When the (110) face of HfMoNb2 in P4/mmm (t_film = 4.6 Å) is calculated with LDA, the work function is 4.53 eV.
We ran TM on the (001) face of AuSbSn in P213 (t_film = 10.0 Å) and found that its work function is 4.36 eV.